[r²SCAN+rVV10] Pnma P2O5(100) on Fm-3m CaO(100): separation work = 0.190 J m-2, minimum interfacial distance = 2.57 angstrom, interfacial dipole = -0.0560 eV
[r²SCAN+D4] hexagonal GeSb4Te7 (space group P-3m1): magnetic moment = 0.00 μ_B/atom
[r²SCAN with HSE06 band edges] a-ZrO2 with a CdCo overlayer (remark: a learned potential made the glass; doubtful): Schottky barrier Φp = 4.03 eV
[r²SCAN+rVV10 with HSE06 band edges] OsP2(101) on LaOF(001): barrier height for holes going from the film to the substrate = 2.42 eV, barrier height for electrons going from the substrate to the film = -2.60 eV